DFT results

DFT (r2SCAN) predicts that vanadium niobium tungsten carbide (VNbWC<sub>3</sub>) (space group No. 107) (+1% uniaxial strain along [100]) has a density of states within about 0.2 eV of the Fermi energy of 0.460 states/eV per atom, a strain energy of 1.516 meV atom⁻¹ and a uniaxial stress σ (positive in tension) of 4.691 GPa.
vdW-DF-C09 predicts that Ta<sub>2</sub>PtS<sub>4</sub>Se<sub>2</sub> (space group No. 12) has a density of states within about 0.2 eV of the Fermi energy of 0.162 states/eV per atom.
DFT-PBEsol gives yttrium titanium sulfide (YTiS) (space group No. 129) a formation energy from the elements of -1.3 eV per atom.
DFT (r2SCAN) predicts that Ag5Mg (space group R32) has a lowest zone-centre optic mode frequency (negative when imaginary) of 72.75 cm⁻¹.
DFT (r2SCAN) gives ordered MgS<sub>0.8</sub>Te<sub>0.2</sub> (space group No. 119) a formation energy from the elements of -1.5 eV per atom.
PET-MAD-S 1.6 (machine-learned potential) predicts that MoRu<sub>3</sub>Cu<sub>2</sub> intermetallic (space group No. 123) has a lowest zone-centre optic mode frequency (negative when imaginary) of 64.79 cm⁻¹.
DFT-PBEsol gives SrBa<sub>2</sub>B<sub>2</sub>O<sub>6</sub> (space group No. 12) a calculated minimum vertical band gap of 3.672 eV.
HISS+SOC gives SrMgPdSi2 (space group I-4m2) a calculated bandgap energy of 0.0 eV.
PET-OMat-S+D3(BJ) (machine-learned potential) gives lithium mercury bromide (LiHgBr<sub>3</sub>) (space group No. 12) a formation energy from the elements of -1.1 eV per atom.
r2SCAN+rVV10 predicts that monoclinic Cl4GaOTa (space group C2, monoclinic) has a lowest zone-centre optic mode frequency (negative when imaginary) of 15.90 cm⁻¹.
DFT (r2SCAN) gives ordered Hf<sub>0.5</sub>Zr<sub>0.5</sub>Pd<sub>2</sub> (space group No. 216) (on the lattice of HfZrNi4) a nearest-neighbor distance averaged over all atoms of 2.576 Å and an average nearest-neighbor distance at the 6-coordinate Pd site of 2.436 Å.
optB86b-vdW predicts that zincblende GaSb (+1% biaxial strain in the (001) plane) has a strain energy of 1.292 meV atom⁻¹ and a direction-averaged in-plane stress σ<sub>ip</sub> (positive for tension) of 0.729 GPa.